DFT results

Formula  Space group  System  Functional  Remark  Defect formation energy [eV]
Li2AuP  P-3m1  neutral antisite Au on the P sublattice (Au_P), biaxial ε_∥ = +1.2%, (0001) plane in the ordered lattice's basis, cell size 72 atoms, μ_i at pure-element values  TPSS  doubtful: it includes the strain energy of another functional's geometry  1.5
Y2Sc3AlN6  C2/m  neutral vacancy on the Sc sublattice (V_Sc) (site 2 of 2), relative to the pure elements, supercell of 36 atoms  PBE  -  8.9
RhCuAl4  I422  neutral vacancy on the Al sublattice (V_Al), relative to the pure elements, supercell of 24 atoms  PET-OMat-S (machine-learned potential)  -  1.4
GaAlN2  Pmc2_1  neutral vacancy on the N sublattice (V_N) (site 1 of 2), relative to the pure elements, supercell of 32 atoms  PW91  doubtful: it includes the strain energy of another functional's geometry  4.5
Ti4Nb3Al9  P4/mmm  neutral vacancy on the Al sublattice (V_Al) (next to 8 Al and 4 Ti), relative to the pure elements, supercell of 32 atoms  PBEsol  -  1.4
InMnO3  P6_3/mmc  neutral vacancy on the Mn sublattice (V_Mn), relative to the pure elements, supercell of 30 atoms  PBE  not the ground state; doubtful: it includes the strain energy of another functional's geometry  3.1
CdHgZn2S4  Cm  neutral vacancy on the S sublattice (V_S) (next to 3 Cd and 1 Zn), 32-atom supercell at +1% equibiaxial strain parallel to (10-10), pure elements as reservoirs  PBEsol  -  2.5
TaNbCN  P3m1  neutral vacancy on the Ta sublattice (V_Ta), relative to the pure elements, supercell of 36 atoms  PET-OMat-S (machine-learned potential)  -  1.8